r²SCAN predicts that CrRh12Ir3 in P4/mmm has a volume of 14 Å³/atom.
r²SCAN gives La₂Mg₄IrPd in Amm2 a volume of 23 Å³/atom.